We ran HSE on interstitial O near the interface of orthorhombic HfO2(100) on amorphous SiO2 (1.2 Å into the amorphous SiO2 from interface 1, bonded to 2 O at charge +2, bonded to 1 Hf + 1 Si at charge -2) (remark: one site in one model; a metastable level; not converged with the cell's size; this method missed its lab check; includes rebonding) and found that its vertical trap level above EV of orthorhombic HfO2 for charge -1 to -2 is 5.66 eV, its Franck-Condon relaxation energy in charge state -2 after the vertical transition from -1 is 3.41 eV, its vertical trap level above EV of orthorhombic HfO2 for charge -2 to -1 is 0.37 eV, its Franck-Condon relaxation energy in charge state -1 after the vertical transition from -2 is 1.88 eV and its mass-weighted atomic displacement on charge capture or emission, ΔQ (-1/-2) is 21.0 amu^½ Å.
When the gas-phase dissociation SiMe3(hfac)⁻ → SiMe3 + hfac⁻ (hfac: hexafluoroacetylacetonato) is calculated with ωB97M-V//ωB97X-D3(BJ) (remark: not checked against measurements), the ΔE_diss(0 K) is 2.29 eV.
When the breaking of the germanium–germanium bond in Ge(SiH3)2(OH)-GeH3 (a molecular model of SiGe) by the OH⁻ ion in water (3 added explicit waters, c(etchant) = 1 mol/L, along the associative path) is calculated with B3LYP-D4/C-PCM (remark: this method missed its lab check; ωB97M-V's barriers for Ge and SiGe are far above those from measured etch rates), the increase in Gibbs energy at 25 °C across the pair of points setting the barrier in ωB97M-V is 88.3 kJ/mol.
We ran r²SCAN+rVV10 on rescaled PBEsol geometries on cleavage fracture on (001) planes in FeNi in P4/mmm (CuAu-type (L1_0), complementary Ni and Fe terminations, layers 1.77 Å apart before cleavage) (remark: not checked against measurements) and found that its relaxed work of separation W_sep in the 1×1 surface cell (both surfaces combined) is 5.96 J/m^2, its sum of the unrelaxed surface energies of the two cleavage faces (γ1 + γ2) is 6.02 J/m^2 and its σ_max of the rigid traction–separation curve (estimated at the PBEsol peak position) is 37.5 GPa.
We ran r²SCAN+rVV10//rev-vdW-DF2 on the reaction Co(acac)2* → Co(acac)* + acac* on Si-terminated CoSi2(111) precovered with 5.4 Cl per nm² (1.49 nm² cell, acac: acetylacetonate) (remark: the same calculation in rev-vdW-DF2 missed its lab check on clean surfaces' barriers; a lower path may have been missed; DFT didn't follow the whole path; may be bound too weakly, as this method favours another spin; the top lies below the separated reactants or products) and found that its Ea from the adsorbed reactant is -0.17 eV and its ETS relative to the gas-phase reactant is -2.02 eV.
When a shorted capacitor of wurtzite Zn0.67Mg0.33O (0001) between Si-ended CoSi2(111) electrodes (8 cation planes thick, ordered alloy with zigzag chains of the rarer cation, fluorite-type CoSi2 strained to fit the film, single domain) is calculated with PBEsol on r²SCAN+rVV10 geometries (remark: the same calculation in r2SCAN+rVV10 missed its lab check; an electrode reconstructed; an interface reacted; a band edge is near the Fermi level in r2SCAN+rVV10, so carriers may spill into the film; includes any change in the interface's bonding), the change in the interfacial barrier EC − EF on ferroelectric switching (P away from minus toward the electrode) is -0.31 eV.
We ran r²SCAN on a fluorine interstitial defect paired with a phosphorus dopant on a nitrogen site in gallium nitride (net magnetization 0 μB (q = +3), 1 μB (q = +2), metastable geometry for q = +3) (remark: it has rearranged away from the named sites; one charge is never the lowest (negative U); one charge would lose its carrier to a band; such values missed their lab check) and found that its emission FWHM at 0 K for electron capture in charge state +3 is 0.39 eV.
We ran HSE on an interstitial C defect in the near-interface region of a SiO2/4H-SiC(1-100) stack (in amorphous SiO2, 5.1 Å from interface 2, coordinated by 1 O and 1 Si in charge state +2 and by 1 O and 2 Si in charge state -2) (remark: one site in one model; includes a wider rearrangement of the stack; the defect moves or rebonds away from this site; not converged with the cell's size; this method missed its lab check) and found that its U_eff = E(q+1) + E(q−1) − 2E(q) at q = +1 is -0.07 eV.
When a lithium dopant on an aluminum site paired with a carbon dopant on a nitrogen site in aluminum nitride (C3v-symmetric defect, net charge -2) is calculated with RPBE at r²SCAN's lattice, the mean separation of the defect's carbon atom from 3 neighbouring aluminum atoms is 1.891 Å and the mean separation of the defect's lithium atom from 3 neighbouring nitrogen atoms is 1.977 Å.
When a hydrogen interstitial defect paired with a tungsten dopant on a hafnium site in ordered Hf0.5Zr0.5O2 in Pc (total magnetization (μB): 0 for q = +3, 1 for q = +2) is calculated with HSE (remark: the pair isn't bound at some charges; such energies were too low in their lab check), the vertical emission energy for radiative capture of an electron by the defect in charge state +3 is 1.72 eV and the E_opt (vertical), electron photoionization to the conduction band from charge +2 is 3.69 eV.
When gaseous PBr2 (name: phosphorus dibromide) is calculated with binary-encounter-Bethe (BEB) theory on Hartree-Fock orbitals with an ωB97M-V threshold (remark: this method missed its lab check), the peak value of the total electron ionisation cross-section Q_ion is 11.3 Å².
We ran r²SCAN+rVV10 on anatase TiO2 (101) (bulk I41/amd, free-standing slab, 6 cation layers) (p(2×1), clean surfaces, 2 substitutional In at Ti sites with 1 O vacancy per 39 Å² cell, dopants in the surface cation layer) (remark: not checked against measurements) and found that its solution energy (taking up bixbyite In2O3 and giving off rutile TiO2) is 1.173 eV per In and its vacuum-level step change ΔΔE_vac (doped minus undoped, dopant side minus opposite side) is -0.59 eV.
We ran r²SCAN on cleavage on the (11-20) plane of Re in P63/mmc (cut between atomic planes 1.38 Å apart) (remark: in r2SCAN the structure is unstable, or nearly so, even before it's strained) and found that its normal traction Tn at rigid opening δ = 0.15 Å is 25.0 GPa, its normal traction Tn at rigid opening δ = 0.3 Å is 37.6 GPa, its normal traction Tn at rigid opening δ = 0.45 Å is 43.5 GPa, its normal traction Tn at rigid opening δ = 0.6 Å is 45.0 GPa, its normal traction Tn at rigid opening δ = 0.8 Å is 41.4 GPa and its normal traction Tn at rigid opening δ = 1.05 Å is 35.2 GPa.
When a free-standing (101) film of 6 cation layers cut from tetragonal (P42/nmc) HfO2 (indexed on a 3.6 × 3.6 × 5.2 Å cell, with 2 H2O taken up on each face, doped with 1 Ti for Hf per 45 Å² cell, dopants in the second cation layer at the face with the lower vacuum level before doping) is calculated with r²SCAN+rVV10 (remark: this method missed its lab check; the doped film is only metastable), the segregation energy, E(Ti at this site) − E(Ti at film center) is -0.149 eV per Ti.
When a Ga atom (bonded to 4 O; 3.74 Å from the defect) at an O vacancy (charge +2; the missing O was bonded to 3 Ga; nearest metals Ga at 1.6 Å, Ga at 2.2 Å, Ga at 2.6 Å, Ga at 3.3 Å and Ga at 3.4 Å) in amorphous Ga-Zn oxide (Ga:Zn = 5:1) is calculated with r²SCAN (remark: such values missed their lab check; a learned potential made the glass; includes a lasting rearrangement of the glass), the C_Q(⁷¹Ga) is -22.7 MHz and the quadrupolar asymmetry is 0.54.
We ran r²SCAN on In2O3 (Ia-3) with B on 6.25% of the In sites (1.9×10²¹ cm⁻³) (periodic array of neutral dopants, site beside 6 O, at the undoped r2SCAN lattice, site symmetry 1) (remark: not checked against measurements; another form is close in energy, and other methods may prefer it) and found that its (Δa/a)/N_dopant is -1.47 Å^3 and its calculated bandgap shift caused solely by the dopants' lattice strain is 0.048 eV.
When single Si atom on free-standing graphene, V6 pore, 6 rim C–F terminations (one F per rim atom) is calculated with r²SCAN+rVV10 (remark: r2SCAN+rVV10 missed the one such barrier measured; a trap on the path costs more to leave; leaving the opening costs more), the penetration barrier through the sheet from the landing site is 0.47 eV.
We ran HSE on a platinum interstitial defect in CdI2-type hafnium disulfide (chemical potentials referenced to the elemental phases) (remark: a lower state may be missing; not converged with the cell's size; a hybrid suits this metal reservoir poorly; not checked against measurements) and found that its E_form at the VBM (q = +4) is -1.46 eV and its E_form at the VBM (q = +3) is -1.26 eV.
We ran r²SCAN on r²SCAN+rVV10 geometries on an F atom (in F5W; bonded to W; accepting an H bond from O; one of 4 alike) of the adsorbed product of the step O-H* + WF6 → O-WF5* + HF on Ge(100)-(2×1), with one OH and one H on each dimer, and every OH on the same side of the row (coverage 0.78 per nm²) (remark: the product may have lower forms) and found that its initial-state Bader charge of F (no core hole) is -0.64 e and its difference between the highest and lowest initial-state F 1s shifts of like atoms is 0.37 eV.
We ran LAK on r²SCAN geometries on a Ga atom (bonded to 5 O at 1.89 to 1.98 Å) in amorphous oxide of In and Ga in the atomic ratio 1:5 (defect-free, melt-quenched sample 4) (remark: such values missed their lab check; a learned potential made the glass) and found that its C_Q(⁷¹Ga) is 26.4 MHz.
When gaseous Cu(hfac)(vtms) (name: (hexafluoroacetylacetonato)(vinyltrimethylsilane)copper) is calculated with G0W0@ωB97X-D3(BJ)//ωB97X-D3(BJ) (remark: not checked against measurements), the binding energy of occupied level 37, counted from the highest, with levels of like energy grouped is 24.4 eV, the binding energy of occupied level 38, counted from the highest, with levels of like energy grouped is 24.9 eV, the binding energy of occupied level 39, counted from the highest, with levels of like energy grouped is 25.3 eV, the binding energy of occupied level 40, counted from the highest, with levels of like energy grouped is 32.4 eV, the binding energy of occupied level 41, counted from the highest, with levels of like energy grouped is 38.1 eV and the binding energy of occupied level 42, counted from the highest, with levels of like energy grouped is 40.8 eV.
When gaseous AlCl3(py) (name: trichloro(pyridine)aluminium) is calculated with binary-encounter-Bethe (BEB) theory on Hartree-Fock orbitals with an ωB97M-V threshold (remark: this method missed its lab check), the peak value of the total electron ionisation cross-section Q_ion is 22.8 Å².
When a carbon interstitial defect in hafnium nitride in Fm-3m (another low-energy site, C kicks out an N and takes its site, C next to 1 N, host N displaced off lattice sites, 0.01 Å from the nearest ideal N site) is calculated with r²SCAN+rVV10 on rescaled r²SCAN geometries (remark: not checked against measurements), the ΔE without ZPE vs. the lowest-energy r2SCAN site (C next to 6 Hf and 1 N, host N off-lattice) is 0.03 eV.
When an O atom (bonded to 1 In, 2 Ga and 1 Zn; 3.18 Å from the defect) at an O vacancy (charge +2; the missing O was bonded to 1 In and 2 Ga; nearest metals Ga at 2.0 Å, In at 2.4 Å, Ga at 3.0 Å, Ga at 3.1 Å and Ga at 3.2 Å) in a-InGaZnO (In:Ga:Zn = 1:2:1) is calculated with HSE06 on r²SCAN geometries (remark: such values missed their lab check; a learned potential made the glass), the oxygen-17 quadrupolar coupling C_Q is 2.56 MHz.
When H_O (one H on an O site) in amorphous In-W-Zn oxide with In:W:Zn = 3:1:2 (site-averaged) is calculated with DD-PBE0 (remark: a learned potential made the glass; not checked against measurements; leaves out levels buried in the valence band, so may be too shallow), the position of the filled Kohn-Sham defect state relative to the CBM, q = -1 is -2.27 eV.
We ran HISS on Cr on Ti's site in anatase TiO2 in I41/amd (net spin 2 μB at charge 0 and 3 μB at charge -1) (remark: the carrier changes its orbital on the way; the host also self-traps holes; from an extrapolated curve; such barriers missed their lab check, and real ones can be far lower) and found that its classical activation energy for hole capture at charge -1, from the CC diagram is 0.15 eV.
When a Zn atom (bonded to 4 O; 2.74 Å from the defect) at interstitial H (charge -1; as H on metal; nearest metals Zn at 1.6 Å, Zn at 2.0 Å, Zn at 2.7 Å, Zn at 2.9 Å and Zn at 3.0 Å) in amorphous oxide of Ga and Zn in the atomic ratio 1:2 is calculated with r²SCAN (remark: not checked against measurements; a learned potential made the glass; usually not the lowest form at this charge; includes a lasting rearrangement of the glass; without the cell's charged background, about 0.2 eV higher per unit of positive charge; with the core hole its sign may differ), the initial-state Zn 1s core-level binding energy shift relative to the Zn average in the defect-free film is 0.20 eV and the Zn 1s binding energy shift in the initial-state approximation, relative to the same atom without the defect is 0.28 eV.
We ran r²SCAN+rVV10//rev-vdW-DF2 on the reaction SiH3CH3* → CH3* + SiH3* on Ni-terminated δ-Ni2Si(100) (axes b < a < c) precovered with 5.7 Cl per nm² (supercell area of 1.05 nm²) (remark: the same calculation in rev-vdW-DF2 missed its lab check on clean surfaces' barriers; the layer rearranges into a higher form than its reference, and a lower one may exist; the barrier may be too low, as DFT didn't follow the whole path) and found that its Ea from the adsorbed reactant is 1.44 eV, its reverse activation barrier from the separately adsorbed products is 1.39 eV and its ETS relative to the gas-phase reactant is -0.35 eV.
We ran r²SCAN ΔSCF on r²SCAN+rVV10 geometries on an O atom (in C3NiO3; bonded to C; one of 3 alike) of the adsorbed product of the step Ni(CO)4 → Ni(CO)3* + CO on hydroxylated monoclinic HfO2(-111), with 2.3 terminal OH and 2.3 bridging OH per nm² (coverage 0.76 per nm²) (remark: not checked against measurements; the product may have lower forms) and found that its O 1s CLS in the initial-state approximation, relative to O bonded to C in isolated Ni(CO)4 molecules is -0.42 eV.
We ran HSE06 on r²SCAN geometries on an O atom (bonded to 2 In and 1 Ga; 3.44 Å from the defect) at an O vacancy (charge +2; the missing O was bonded to 2 Ga and 2 Zn; nearest metals Ga at 1.7 Å, Zn at 2.1 Å, Ga at 2.5 Å, Zn at 2.7 Å and Ga at 3.1 Å) in underdense amorphous InGaZnO4 of density 4.75 g/cm³ (remark: such values missed their lab check; a learned potential made the glass; includes a lasting rearrangement of the glass) and found that its oxygen-17 quadrupolar coupling C_Q is -5.47 MHz.
When one NH3 molecule in Si40O70 model of amorphous SiOₓ with x = 1.75 is calculated with rev-vdW-DF2 on r²SCAN+rVV10 geometries (remark: not checked against measurements; the glass is a bond-switching model), the incorporation energy at the lowest-energy site (relative to the isolated gas species, negative if bound, median of 5 supercells) is -0.67 eV.
We ran r²SCAN on r²SCAN+rVV10 geometries on the reaction Zn-O + H2O → Zn-OH + H-O of one molecule with one Zn-O bond in a-ZnSnO3 (minimum over the sampled bonds of this type) (remark: barely checked against measurements; a learned potential made the glass; probably about 0.2 eV too low, to judge by coupled cluster on molecules; the search is unsure in glasses with a metal; includes a lasting rearrangement of the glass) and found that its E(TS) − E(free molecule) − E(empty glass) is 0.20 eV.